DFT results

shorted capacitor of monoclinic (P21/c) ZrO2 (001) between Ni(001) electrodes, 8 cation planes thick, clamped to the polar phase's lattice, twofold axis a along the polar phase's long axis, fcc Ni strained to fit the film, abrupt single-domain model, at the wider of its two interfaces by r2SCAN+rVV10 (remark: not checked against measurements) => number of contacts per unit area between film O and electrode Ni atoms 11.3 per nm², d_min(O_film–Ni_electrode) 1.93 Å, interatomic distance averaged over O(film)···Ni(electrode) contacts 1.96 Å, number of contacts per unit area between film Zr and electrode Ni atoms 26.3 per nm², d_min(Zr_film–Ni_electrode) 2.60 Å, interatomic distance averaged over Zr(film)···Ni(electrode) contacts 3.14 Å